{"compound": "monoclinic Ga3MgBa2", "space_group": "Cm, No. 8", "method": "r2SCAN", "absorption cross section per unit volume of a small sphere in water from 400 to 700 nm [μm²/μm³]": 13, "absorption cross section per unit volume of a small sphere in water from 700 to 1350 nm [μm²/μm³]": 4.2}
{"compound": "orthorhombic NiY2Ge6", "space_group": "Amm2, No. 38", "method": "r2SCAN", "absorption cross section per unit volume of a small sphere in water from 400 to 700 nm [μm²/μm³]": 13, "absorption cross section per unit volume of a small sphere in water from 700 to 1350 nm [μm²/μm³]": 4.1}
{"compound": "orthorhombic Sn3InBa2", "space_group": "Fmmm, No. 69", "method": "r2SCAN", "absorption cross section per unit volume of a small sphere in water from 400 to 700 nm [μm²/μm³]": 16, "absorption cross section per unit volume of a small sphere in water from 700 to 1350 nm [μm²/μm³]": 8.8}
{"compound": "tetragonal Sn3Rh4LaSr2", "space_group": "P-4m2, No. 115", "method": "r2SCAN", "absorption cross section per unit volume of a small sphere in water from 400 to 700 nm [μm²/μm³]": 18, "absorption cross section per unit volume of a small sphere in water from 700 to 1350 nm [μm²/μm³]": 6.4}
{"compound": "tetragonal GaAu3Ba2Sb4", "space_group": "P-4m2, No. 115", "method": "r²SCAN+rVV10", "absorption cross section per unit volume of a small sphere in water from 400 to 700 nm [μm²/μm³]": 16, "absorption cross section per unit volume of a small sphere in water from 700 to 1350 nm [μm²/μm³]": 5.7}
{"compound": "Zr2WMn3", "space_group": "R-3m", "method": "r2SCAN", "absorption cross section per unit volume of a small sphere in water from 400 to 700 nm [μm²/μm³]": 11, "absorption cross section per unit volume of a small sphere in water from 700 to 1350 nm [μm²/μm³]": 3.5}
{"compound": "tetragonal Al4Pd3RhLa2", "space_group": "P-4m2, No. 115", "method": "r2SCAN", "absorption cross section per unit volume of a small sphere in water from 400 to 700 nm [μm²/μm³]": 26, "absorption cross section per unit volume of a small sphere in water from 700 to 1350 nm [μm²/μm³]": 5.5}
{"compound": "monoclinic NbHfS4", "space_group": "P2/m, No. 10", "method": "r²SCAN+rVV10", "absorption cross section per unit volume of a small sphere in water from 400 to 700 nm [μm²/μm³]": 16, "absorption cross section per unit volume of a small sphere in water from 700 to 1350 nm [μm²/μm³]": 7.5}
{"compound": "rhombohedral In6TlNa2", "space_group": "R-3m, No. 166", "method": "r2SCAN", "absorption cross section per unit volume of a small sphere in water from 400 to 700 nm [μm²/μm³]": 12, "absorption cross section per unit volume of a small sphere in water from 700 to 1350 nm [μm²/μm³]": 2.1}
{"compound": "tetragonal MoTi3C4", "space_group": "I4/mmm, No. 139", "method": "r2SCAN", "absorption cross section per unit volume of a small sphere in water from 400 to 700 nm [μm²/μm³]": 9.7, "absorption cross section per unit volume of a small sphere in water from 700 to 1350 nm [μm²/μm³]": 8.4}
{"compound": "cubic Be2PtCo", "space_group": "Fm-3m, No. 225", "method": "r2SCAN", "absorption cross section per unit volume of a small sphere in water from 400 to 700 nm [μm²/μm³]": 15, "absorption cross section per unit volume of a small sphere in water from 700 to 1350 nm [μm²/μm³]": 5.4}
{"compound": "tetragonal Pd6Mg2B", "space_group": "P4/mmm, No. 123", "method": "r2SCAN", "absorption cross section per unit volume of a small sphere in water from 400 to 700 nm [μm²/μm³]": 20, "absorption cross section per unit volume of a small sphere in water from 700 to 1350 nm [μm²/μm³]": 3.9}